Simulation summary

Crystal; Space group; Theory; Result
V3Co2Rh3; Pmmm; DFT (r2SCAN); "states at the Fermi level per eV per atom of its element (V 3d) 0.81; states at the Fermi level per eV per atom of its element (Co 3d) 0.59; states at the Fermi level per eV per atom of its element (Rh 4d) 0.41"
alpha-ThSi2-type LaGe2; I41/amd; DFT (r2SCAN); "states at the Fermi level per eV per atom of its element (La 5d) 0.42; states at the Fermi level per eV per atom of its element (La 4f) 0.12; states at the Fermi level per eV per atom of its element (Ge 4s) 0.073; states at the Fermi level per eV per atom of its element (Ge 4p) 0.22"
orthorhombic CaZnIn2; Cmcm; DFT (r2SCAN); "states at the Fermi level per eV per atom of its element (Ca 3d) 0.37; states at the Fermi level per eV per atom of its element (Zn 3d) 0.009; states at the Fermi level per eV per atom of its element (In 5s) 0.076; states at the Fermi level per eV per atom of its element (In 5p) 0.30"
tetragonal LaRuAl4Ge2; P4/mmm; DFT (r2SCAN); "states at the Fermi level per eV per atom of its element (La 5d) 0.25; states at the Fermi level per eV per atom of its element (La 4f) 0.13; states at the Fermi level per eV per atom of its element (Ru 4d) 0.29; states at the Fermi level per eV per atom of its element (Al 3p) 0.22; states at the Fermi level per eV per atom of its element (Ge 4s) 0.026; states at the Fermi level per eV per atom of its element (Ge 4p) 0.14"
orthorhombic Ba2Ni7P4; Pmn21; DFT (r2SCAN); "states at the Fermi level per eV per atom of its element (Ba 5d) 0.40; states at the Fermi level per eV per atom of its element (Ni 3d) 0.74; states at the Fermi level per eV per atom of its element (P 3p) 0.43"
ScTiN2; R-3m; DFT (r2SCAN); "states at the Fermi level per eV per atom of its element (Sc 3d) 0.25; states at the Fermi level per eV per atom of its element (Ti 3d) 0.84; states at the Fermi level per eV per atom of its element (N 2p) 0.091"
monoclinic LaHfAuAs3; P21/m; DFT (r2SCAN); "states at the Fermi level per eV per atom of its element (La 5d) 0.24; states at the Fermi level per eV per atom of its element (La 4f) 0.072; states at the Fermi level per eV per atom of its element (Hf 5d) 0.24; states at the Fermi level per eV per atom of its element (Au 5d) 0.15; states at the Fermi level per eV per atom of its element (As 4s) 0.007; states at the Fermi level per eV per atom of its element (As 4p) 0.38"
HfZrNi2Pd2In2; P-4m2; DFT (r2SCAN); "states at the Fermi level per eV per atom of its element (Hf 5d) 0.85; states at the Fermi level per eV per atom of its element (Zr 4d) 1.03; states at the Fermi level per eV per atom of its element (Ni 3d) 0.78; states at the Fermi level per eV per atom of its element (Pd 4d) 0.32; states at the Fermi level per eV per atom of its element (In 5s) 0.025; states at the Fermi level per eV per atom of its element (In 5p) 0.41"
YScNi2; Fm-3m; DFT (r2SCAN); "states at the Fermi level per eV per atom of its element (Y 4d) 0.60; states at the Fermi level per eV per atom of its element (Sc 3d) 0.54; states at the Fermi level per eV per atom of its element (Ni 3d) 0.46"
orthorhombic Hf2ZrIr2In3; Amm2; DFT (r2SCAN); "states at the Fermi level per eV per atom of its element (Hf 5d) 0.31; states at the Fermi level per eV per atom of its element (Zr 4d) 0.38; states at the Fermi level per eV per atom of its element (Ir 5d) 0.39; states at the Fermi level per eV per atom of its element (In 5s) 0.021; states at the Fermi level per eV per atom of its element (In 5p) 0.15"
rhombohedral Ni3AuSi6; R-3m; DFT (r2SCAN); "states at the Fermi level per eV per atom of its element (Ni 3d) 0.11; states at the Fermi level per eV per atom of its element (Au 5d) 0.077; states at the Fermi level per eV per atom of its element (Si 3p) 0.12"
monoclinic Mn2Te3; P21/m; DFT (r2SCAN); "states at the Fermi level per eV per atom of its element (Mn 3d) 0.17; states at the Fermi level per eV per atom of its element (Te 5s) 0.007; states at the Fermi level per eV per atom of its element (Te 5p) 0.53"
orthorhombic Ca4Pt3Cu; Pmm2; DFT (r2SCAN); "states at the Fermi level per eV per atom of its element (Ca 3d) 0.17; states at the Fermi level per eV per atom of its element (Pt 5d) 0.089; states at the Fermi level per eV per atom of its element (Cu 3d) 0.036"
tetragonal Sc5Co4Pt; P4/mmm; DFT (r2SCAN); "states at the Fermi level per eV per atom of its element (Sc 3d) 0.30; states at the Fermi level per eV per atom of its element (Co 3d) 0.14; states at the Fermi level per eV per atom of its element (Pt 5d) 0.14"
Mg18Al11; Cm; DFT (r2SCAN); states at the Fermi level per eV per atom of its element (Al 3p) 0.29
monoclinic Hf5TaN6; C2/m; DFT (r2SCAN); "states at the Fermi level per eV per atom of its element (Hf 5d) 0.44; states at the Fermi level per eV per atom of its element (Ta 5d) 0.70; states at the Fermi level per eV per atom of its element (N 2p) 0.11"
tetragonal Sr2Ni4ZnSb3; P-4m2; DFT (r2SCAN); "states at the Fermi level per eV per atom of its element (Sr 4d) 0.41; states at the Fermi level per eV per atom of its element (Ni 3d) 0.64; states at the Fermi level per eV per atom of its element (Zn 3d) 0.007; states at the Fermi level per eV per atom of its element (Sb 5s) 0.027; states at the Fermi level per eV per atom of its element (Sb 5p) 0.40"
orthorhombic Y2SnBi; Cmcm; r²SCAN+rVV10; "states at the Fermi level per eV per atom of its element (Y 4d) 0.47; states at the Fermi level per eV per atom of its element (Sn 5s) 0.004; states at the Fermi level per eV per atom of its element (Sn 5p) 0.33; states at the Fermi level per eV per atom of its element (Bi 6s) 0.001; states at the Fermi level per eV per atom of its element (Bi 6p) 0.086"
NaFe4Sb12; Im-3; DFT (r2SCAN); "states at the Fermi level per eV per atom of its element (Fe 3d) 0.72; states at the Fermi level per eV per atom of its element (Sb 5s) 0.026; states at the Fermi level per eV per atom of its element (Sb 5p) 0.20"
orthorhombic ScCoSi2; Immm; DFT (r2SCAN); "states at the Fermi level per eV per atom of its element (Sc 3d) 0.45; states at the Fermi level per eV per atom of its element (Co 3d) 0.52; states at the Fermi level per eV per atom of its element (Si 3p) 0.16"
LaAu8Al2; P-1; DFT (r2SCAN); "states at the Fermi level per eV per atom of its element (La 5d) 0.58; states at the Fermi level per eV per atom of its element (La 4f) 0.090; states at the Fermi level per eV per atom of its element (Au 5d) 0.074; states at the Fermi level per eV per atom of its element (Al 3p) 0.33"
Li3SmBi2; P-3m1; DFT (r2SCAN); "states at the Fermi level per eV per atom of its element (Sm 5d) 0.10; states at the Fermi level per eV per atom of its element (Bi 6s) 0.00; states at the Fermi level per eV per atom of its element (Bi 6p) 0.017"
orthorhombic Mn2FeO5; Cmcm; r²SCAN+U; "states at the Fermi level per eV per atom of its element (Mn 3d) 0.22; states at the Fermi level per eV per atom of its element (Fe 3d) 0.10; states at the Fermi level per eV per atom of its element (O 2p) 0.081"
Sr8AgZn2; C2/m; DFT (r2SCAN); "states at the Fermi level per eV per atom of its element (Sr 4d) 0.61; states at the Fermi level per eV per atom of its element (Ag 4d) 0.019; states at the Fermi level per eV per atom of its element (Zn 3d) 0.003"
monoclinic Ti5Rh6In; P2/m; DFT (r2SCAN); "states at the Fermi level per eV per atom of its element (Ti 3d) 0.65; states at the Fermi level per eV per atom of its element (Rh 4d) 0.29; states at the Fermi level per eV per atom of its element (In 5s) 0.024; states at the Fermi level per eV per atom of its element (In 5p) 0.23"
L10 VPt; -; DFT (r2SCAN); "states at the Fermi level per eV per atom of its element (V 3d) 1.01; states at the Fermi level per eV per atom of its element (Pt 5d) 0.19"
tetragonal CoNi12Al3; P4/mmm; DFT (r2SCAN); "states at the Fermi level per eV per atom of its element (Co 3d) 1.05; states at the Fermi level per eV per atom of its element (Ni 3d) 0.58; states at the Fermi level per eV per atom of its element (Al 3p) 0.14"
hexagonal CaAu6Zn6; P6/mmm; DFT (r2SCAN); "states at the Fermi level per eV per atom of its element (Ca 3d) 0.42; states at the Fermi level per eV per atom of its element (Au 5d) 0.056; states at the Fermi level per eV per atom of its element (Zn 3d) 0.007"
Ga3Al11; Immm; DFT (r2SCAN); "states at the Fermi level per eV per atom of its element (Ga 4s) 0.094; states at the Fermi level per eV per atom of its element (Ga 4p) 0.28; states at the Fermi level per eV per atom of its element (Al 3p) 0.23"
orthorhombic LaPd6Au5; Immm; DFT (r2SCAN); "states at the Fermi level per eV per atom of its element (La 5d) 0.27; states at the Fermi level per eV per atom of its element (La 4f) 0.015; states at the Fermi level per eV per atom of its element (Pd 4d) 0.17; states at the Fermi level per eV per atom of its element (Au 5d) 0.080"
Ba2HoCu3O7; Pmmm; DFT (r2SCAN); "states at the Fermi level per eV per atom of its element (Ba 5d) 0.015; states at the Fermi level per eV per atom of its element (Ho 5d) 0.009; states at the Fermi level per eV per atom of its element (Cu 3d) 0.32; states at the Fermi level per eV per atom of its element (O 2p) 0.19"
Ba2NiAu; Amm2; DFT (r2SCAN); "states at the Fermi level per eV per atom of its element (Ba 5d) 0.66; states at the Fermi level per eV per atom of its element (Ni 3d) 0.50; states at the Fermi level per eV per atom of its element (Au 5d) 0.058"